Simulation summary

Calculations on a substitutional Mn impurity at the Ni site in V6IrNi [Pm-3] (substitution level 1/4) with r²SCAN yield a substitution energy of 0.09 eV. With rVV10, we obtain for a substitutional Ta impurity at the W site (site 1 of 3) in NbW3Se6Te2 [Pm] (substitution level 1/6) a substitution energy of -0.83 eV.